[r²SCAN+rVV10] GaN(112̄0) slab, otherwise clean, reaction NH3(g) + Cl* → NH2* + HCl(g) (exchange with a surface group; the molecule's H atom bonds to the surface group's Cl atom, and the rest of the molecule stays on the surface) at a surface Ga atom, H* on a neighboring N, 1.14 nm² periodic cell (remark: not checked against measurements; no saddle was found; the barrier may be largely the molecule's release from another site): activation barrier (from the adsorbed state) = 2.94 eV
[r²SCAN+rVV10] otherwise H-covered Ge(001)-2×1, reaction GeH3SiH3(g) → GeH2SiH3* + H* (dissociative adsorption) at the two atoms of one dimer (bare Ge and bare Ge), 2.56 nm² cell (remark: this method missed its lab check on barriers): activation barrier (from the adsorbed state) = 0.52 eV, transition-state energy (relative to the separated reactants) = -0.02 eV, reverse barrier = 1.99 eV, overall barrier (largest rise from any state to a later one) = 0.52 eV
[HSE06-D3(BJ)//r²SCAN+rVV10 with a CCSD(T) cluster correction] α-cristobalite SiO2(101) with 4.9 single silanols per nm², reaction B-O-H* + GaMe3 → B-O-GaMe2* + CH4 (next cycle's ligand exchange; following O-H* + BCl3 → O-BCl2* + HCl and then O-BCl2* + H2O → O-BCl(OH)* + HCl and then O-BCl(OH)* + H2O → O-B(OH)2* + HCl; the grafted B is bonded to one O of the surface), 1.63 nm² cell (remark: r2SCAN+rVV10 missed its lab check on barriers): activation barrier (from the adsorbed state) = 1.19 eV, transition-state energy (relative to the separated reactants) = 0.31 eV, reverse barrier (from the adsorbed products) = 1.71 eV, overall barrier (largest rise from any state to a later one, desorption included) = 1.19 eV
[RPBE//r²SCAN+rVV10] β-Si3N4(0001) with 6.0 NH2 and 6.0 NH per nm², reaction N-H* + Al(iBu)3 → N-Al(iBu)2* + isobutane (first ligand exchange), 1.50 nm² cell (remark: r2SCAN+rVV10 missed its lab check on barriers): activation barrier (from the adsorbed state) = 1.17 eV, transition-state energy (relative to the separated reactants) = 1.27 eV, reverse barrier (from the adsorbed products) = 1.66 eV, overall barrier (largest rise from any state to a later one, desorption included) = 1.27 eV